| crystal | symmetry | case | method | remark | result |
|---|---|---|---|---|---|
| Pt6CoNiSi8 | Cm | +3% biaxial strain in the (001) plane, other dimensions held | DFT (PBEsol) | doubtful | E_strain 31.93 meV per atom |
| SiO2 | Fd-3m | +1.2% uniaxial strain along [001] | Vashishta (force field) | - | E_strain 0.367 meV per atom; uniaxial stress (+ tensile, − compressive) 0.564 GPa |
| In2AlSb2As | #156 | (0001) biaxial strain, ε_∥ = +2.4%, ε_⊥ = 0 | PET-MAD-S 1.6 (machine-learned potential) | - | E_strain 12.51 meV per atom; mean biaxial stress (tension positive) 2.586 GPa |
| cubic SrTiO3 | #221 | uniaxial [001] strain of +1.5% | PET-OMat-S (machine-learned potential) | - | E_strain 2.124 meV per atom; uniaxial stress (+ tensile, − compressive) 3.636 GPa |
| Ga2AlP3 | #156 | (0001) biaxial strain, ε_∥ = +2%, ε_⊥ = 0 | DFT (PBEsol) | - | E_strain 9.909 meV per atom; mean biaxial stress (tension positive) 3.910 GPa |
| 18R-ZnS | - | +1.5% biaxial strain parallel to (0001) | Stillinger-Weber (force field) | - | E_strain 2.566 meV per atom; mean biaxial stress (tension positive) 1.379 GPa |
| BaSrZr2O6 | #38 | (100) biaxial strain, ε_∥ = +2.4%, ε_⊥ = 0 | rigid-ion Morse (force field) | doubtful | E_strain 22.12 meV per atom; mean biaxial stress (tension positive) 9.383 GPa |
| LaRu3Si2 | #191 | uniaxial [0001] strain of -3% | MACE-MPA-0 (machine-learned potential) | - | E_strain 5.568 meV per atom; uniaxial stress (+ tensile, − compressive) -3.639 GPa |
| Y4Sc3InN8 | P2/m | -2% uniaxial strain along [001] | DFT (PBEsol) | - | E_strain 5.411 meV per atom; uniaxial stress (+ tensile, − compressive) -6.537 GPa |
| half-Heusler TaFeSb | - | (001) biaxial strain, ε_∥ = +1%, ε_⊥ = 0 | PET-OMat-S (machine-learned potential) | - | E_strain 4.606 meV per atom; mean biaxial stress (tension positive) 4.119 GPa |
| spinel ZnIn2O4 | - | (001) biaxial strain, ε_∥ = +1%, ε_⊥ = 0 | DFT (PBE) | - | E_strain 2.117 meV per atom; mean biaxial stress (tension positive) 2.850 GPa |
| AlB2N3 | Imm2 | +2.25% shear strain between [010] and [001] | MACE-MPA-0 (machine-learned potential) | - | E_strain 2.675 meV per atom; σ_shear 5.207 GPa |
| cubic double perovskite Sr2MgWO6 | - | +2.4% biaxial strain parallel to (001) | DFT (r2SCAN) | - | E_strain 11.57 meV per atom; mean biaxial stress (tension positive) 6.179 GPa |
| TiGeSiO6 | #3 | -3% strain along [010], no Poisson relaxation | rigid-ion Morse (force field) | - | E_strain 7.164 meV per atom; uniaxial stress (+ tensile, − compressive) -4.605 GPa |
| rhombohedral BaTiO3 | R3m | -2% biaxial strain in the (0001) plane | MACE-MPA-0 (machine-learned potential) | - | E_strain 10.54 meV per atom; mean biaxial stress (tension positive) -6.604 GPa |
| Mg4TeO7 | #216 | -1.2% biaxial strain parallel to (001) | PET-OMat-S (machine-learned potential) | - | E_strain 1.264 meV per atom; mean biaxial stress (tension positive) -1.410 GPa |
| CuPt-ordered Ga2AsSb | - | uniaxial [0001] strain of +3% | MACE-MPA-0 (machine-learned potential) | - | E_strain 6.562 meV per atom; uniaxial stress (+ tensile, − compressive) 2.592 GPa |
| Ta2Nb2CN3 | #187 | -0.8% biaxial strain parallel to (0001) | SevenNet-l3i5 (machine-learned potential) | - | E_strain 1.668 meV per atom; mean biaxial stress (tension positive) -3.115 GPa |
| MoTe2 | - | sheet, +1.6% uniaxial strain in its plane, at right angles to a shortest lattice vector, other dimensions held | Stillinger-Weber (force field) | - | E_strain 2.470 meV per atom; σ_2D (uniaxial, tensile positive) 1.329 N/m |
| PdCr2RuP4 | #164 | +2.4% biaxial strain parallel to (0001) | MACE-MPA-0 (machine-learned potential) | - | E_strain 10.23 meV per atom; mean biaxial stress (tension positive) 5.068 GPa |
| rocksalt SiC | #225 | +2% biaxial strain parallel to (001) | PET-OMat-S (machine-learned potential) | - | E_strain 9.266 meV per atom; mean biaxial stress (tension positive) 8.072 GPa |
| Ge4Si | #74 | -1.5% biaxial strain parallel to (010) | DFT (PBE) | doubtful: it includes the strain energy of another functional's geometry | E_strain 14.85 meV per atom |
| Hg3AsSe4I | - | sheet, +1% biaxial strain in its plane | DFT (PBEsol) | - | E_strain 0.938 meV per atom; mean normal membrane stress (tension positive) 0.284 N/m |
| ScZnAlO4 | #160 | (0001) biaxial strain, ε_∥ = -3%, ε_⊥ = 0 | MACE-MPA-0 (machine-learned potential) | - | E_strain 26.89 meV per atom; mean biaxial stress (tension positive) -13.81 GPa |